{"formula": "Cd2OTe", "sg": "P3m1", "xc": "DFT-PBE", "average band velocity magnitude at E_F [10⁵ m/s]": 3.588}
{"formula": "Si6Ge5C", "sg": "Cm", "case": "sheared by +1.8% between the [001] and [010] axes", "xc": "GFN1-xTB (tight binding)", "strain energy per atom [meV per atom]": 1.033, "shear stress [GPa]": 0.895}
{"formula": "GeHf5N8", "sg": "Pm", "xc": "HSE06@PBE", "computed smallest valence-to-conduction band gap at the same k-point [eV]": 2.378}
{"formula": "Bi6Te5Se", "sg": "P3m1", "case": "-3% (0001) biaxial strain, out-of-plane dimension fixed", "xc": "PBE+D3(BJ)", "average nearest-neighbor distance [angstrom]": 3.043, "shortest Bi nearest-neighbour distance [angstrom]": 3.016, "distance from Bi to its farthest first-shell neighbor [angstrom]": 3.194}